First-principles data

Calculations on the recoil ejection of HF from the surface of initially clean Ge(100)-p(2×2) (asymmetric dimers) with 6.3 HF/nm² added (HF kicked as a whole along the outward surface normal, no covalent bonds to the surface, F outermost, 1.28 nm² cell, 0 K) with r2SCAN molecular dynamics (remark: not checked against measurements) yield a residual outward E_trans of escaped HF (est., E_recoil = 1.493 eV) of 0.25 eV and a residual outward E_trans of escaped HF (est., E_recoil = 1.939 eV) of 0.74 eV.